Formula, Space group, Functional, Result
CaAgAs, P-62m, "PET-OMAD, quasi-harmonic to first order (on a structure that the potential relaxed and DFT didn't)", mean linear thermal expansion at 300 K by a learned potential 18.6 10⁻⁶/K; mean Grüneisen parameter at 300 K by a learned potential 1.89; thermal expansion along a at 300 K by a learned potential 18.9 10⁻⁶/K; thermal expansion along b at 300 K by a learned potential 18.9 10⁻⁶/K; thermal expansion along c at 300 K by a learned potential 18.1 10⁻⁶/K
La4As3, I-43d, "a learned potential, quasi-harmonic to first order, on a structure that the potential relaxed and DFT didn't", mean linear thermal expansion at 300 K by a learned potential 11.5 10⁻⁶/K; mean linear thermal expansion from 300 to 1000 K by a learned potential 11.8 10⁻⁶/K; mean Grüneisen parameter at 300 K by a learned potential 1.64; thermal pressure coefficient at 300 K by a learned potential 2.42 MPa/K; thermal expansion along a at 300 K by a learned potential 11.5 10⁻⁶/K; thermal expansion along b at 300 K by a learned potential 11.5 10⁻⁶/K
Rh3 Sn7, "Im-3m, No. 229", "a learned potential, quasi-harmonic to first order, on a structure that the potential relaxed and DFT didn't", mean linear thermal expansion at 300 K by a learned potential 11.8 10⁻⁶/K; mean linear thermal expansion from 300 to 1000 K by a learned potential 12.2 10⁻⁶/K; mean Grüneisen parameter at 300 K by a learned potential 2.09; thermal pressure coefficient at 300 K by a learned potential 4.09 MPa/K; thermal expansion along a at 300 K by a learned potential 11.8 10⁻⁶/K; thermal expansion along b at 300 K by a learned potential 11.8 10⁻⁶/K
Ge3 Ho1 Pd5, "Amm2, No. 38", "a learned potential, quasi-harmonic to first order, on a structure that the potential relaxed and DFT didn't", mean linear thermal expansion at 300 K by a learned potential 13.3 10⁻⁶/K; mean Grüneisen parameter at 300 K by a learned potential 2.43; thermal pressure coefficient at 300 K by a learned potential 6.00 MPa/K; thermal expansion along a at 300 K by a learned potential 29.3 10⁻⁶/K; thermal expansion along b at 300 K by a learned potential 15.5 10⁻⁶/K; thermal expansion along c at 300 K by a learned potential -4.8 10⁻⁶/K